Calculated properties

amorphous SiO<sub>2</sub> with 4.1 OH per 100 Å² of surface, reaction Ru(tmm)(CO)3 → Ru(tmm)(CO)2* + CO (Ru(tmm)(CO)3 = tricarbonyl(trimethylenemethane)ruthenium) at a full inhibitor layer of (dimethylamino)dimethyl(octyl)silane (bound by SiMe2(nOct)(NMe2) + H* → SiC10H23* + C2H7N; 2.8 per nm²), simulation cell cross-section 1.45 nm² by optB88-vdW//r2SCAN+rVV10 (remark: not checked against measurements; from a constrained structure, not a true saddle; one patch of a glass that a learned potential made; the slab has a lower form) -> apparent activation energy relative to the separated reactants 3.45 eV, ΔE‡ (from the adsorbed state) 4.50 eV, shift of the transition-state energy by the inhibitor, inhibited less uninhibited surface, each at its best site 2.74 eV
clean (110) facet of Cu, reaction Ru(tmm)(CO)3 → Ru(CO)3* + tmm* (Ru(tmm)(CO)3 = tricarbonyl(trimethylenemethane)ruthenium), simulation cell cross-section 1.08 nm² by optB88-vdW//r2SCAN+rVV10 (remark: r2SCAN+rVV10 missed its lab check on barriers; a higher saddle may lie on the way; crowded by its periodic images) -> apparent activation energy relative to the separated reactants -1.77 eV
clean (110) facet of W, reaction [C4H9S]* + ZrCp(NMe2)3 → NMe2* + [C4H9S]Zr(C5H5)(NMe2)2 (ZrCp(NMe2)3 = (cyclopentadienyl)tris(dimethylamido)zirconium) at a full inhibitor layer of butanethiol (bound by BuSH → C4H9S* + ½ H2; 6.1 per nm²), less one molecule per cell,, simulation cell cross-section 1.48 nm² by rev-vdW-DF2//r2SCAN+rVV10 (remark: not checked against measurements; from a constrained structure, not a true saddle; the reference layer relaxed to a lower form) -> apparent activation energy relative to the separated reactants 6.19 eV, ΔE‡ (from the adsorbed state) 6.74 eV
clean (0001) facet of Ru, reaction Ru(acac)2(CO)2 → Ru(acac)2(CO)* + CO* (Ru(acac)2(CO)2 = bis(acetylacetonato)dicarbonylruthenium) at a full inhibitor layer of acetic acid (bound by AcOH → C2H3O2* + ½ H2; 7.6 per nm²), simulation cell cross-section 1.57 nm² by r2SCAN+rVV10 (remark: not checked against measurements; from a constrained structure, not a true saddle; its electronic state is in doubt; the inhibitors move aside, over an unknown barrier) -> apparent activation energy relative to the separated reactants 5.62 eV, ΔE‡ (from the adsorbed state) 6.17 eV, shift of the transition-state energy by the inhibitor, inhibited less uninhibited surface, each at its best site 9.44 eV
TiN(111), with a full layer of O in the places of the next N, and H on one O in three, carrying the product of O-H* + Ru(EtCp)2 → O-Ru(EtCp)* + EtCpH, reaction Ru(EtCp)* + H2 → RuH* + EtCpH, simulation cell cross-section 0.93 nm² by r2SCAN+rVV10 (remark: not checked against measurements; a lower path may exist; a structure isn't fully relaxed; its electronic state is in doubt; the precursor's own reaction is doubtful) -> apparent activation energy relative to the separated reactants 1.10 eV
amorphous Al<sub>2</sub>O<sub>3</sub> with 7.2 OH per 100 Å² of surface, reaction WOCl4 → WOCl3* + Cl* at a full inhibitor layer of aniline (bound by aniline + OH* → C6H6N* + H2O; 4.5 per nm²), simulation cell cross-section 1.11 nm² by optB88-vdW//r2SCAN+rVV10 (remark: not checked against measurements; from a constrained structure, not a true saddle; one patch of a glass that a learned potential made; the slab has a lower form) -> apparent activation energy relative to the separated reactants 3.77 eV, ΔE‡ (from the adsorbed state) 4.45 eV, shift of the transition-state energy by the inhibitor, inhibited less uninhibited surface, each at its best site 4.78 eV
amorphous HfO<sub>2</sub> with 6.7 OH per 100 Å² of surface, reaction O-H* + Hf(NEtMe)4 → O-Hf(NEtMe)3* + HNEtMe (Hf(NEtMe)4 = tetrakis(ethylmethylamido)hafnium), simulation cell cross-section 1.19 nm² by r2SCAN+rVV10 (remark: this method missed its lab check on barriers; one patch of a glass that a learned potential made) -> apparent activation energy relative to the separated reactants -2.16 eV
clean (110) facet of Mo, reaction MoO2Cl2 → MoO2Cl2* (between the inhibitors) at a full inhibitor layer of octylphosphonic acid (bound by OctPO3H2 → PC8H18O3* + ½ H2; 5.9 per nm²), less one molecule per cell,, simulation cell cross-section 1.54 nm² by optB88-vdW//r2SCAN+rVV10 (remark: not checked against measurements; the reference layer relaxed to a lower form; the top may be a constrained point on the way into the layer) -> apparent activation energy relative to the separated reactants 0.46 eV, ΔE‡ (from the adsorbed state) 1.44 eV
amorphous Si3N4 with 4.3 NH2 and 4.3 NH per nm², reaction Mo(CO)6 → MoC6O6(NH2)* (in which the surface's Si-N bond parts, with what it took from the surface in brackets) at a full inhibitor layer of octylphosphonic acid (bound by OctPO3H2 + NH2* → PC8H18O3* + NH3; 4.3 per nm²), 1.16 nm² cell by ωB97M-V//r2SCAN+rVV10 (remark: not checked against measurements; from a constrained structure, not a true saddle; its edge-sharing tetrahedra may be unusually reactive; one patch of a glass that a learned potential made; other bonds change too; the slab has a lower form) -> apparent activation energy relative to the separated reactants 7.80 eV, ΔE‡ (from the adsorbed state) 8.34 eV, shift of the transition-state energy by the inhibitor, inhibited less uninhibited surface, each at its best site 6.63 eV
wurtzite CoO(0001) with 5.7 bridging OH per nm² (a model of cobalt's native oxide), reaction Ru(tmm)(CO)3 → Ru(tmm)(CO)2* + CO (Ru(tmm)(CO)3 = tricarbonyl(trimethylenemethane)ruthenium) at a full inhibitor layer of (dimethylamino)trimethylsilane (bound by SiMe3(NMe2) + H* → SiC3H9* + C2H7N; 2.8 per nm²), less one molecule per cell,, 1.40 nm² cell by r2SCAN+rVV10 (remark: not checked against measurements) -> apparent activation energy relative to the separated reactants 1.01 eV, ΔE‡ (from the adsorbed state) 1.85 eV, shift of the transition-state energy by the inhibitor, inhibited less uninhibited surface, each at its best site 0.32 eV, ΔE, separated reactants → adsorbed products 0.58 eV, overall reaction energy, separated reactants to separated products 0.50 eV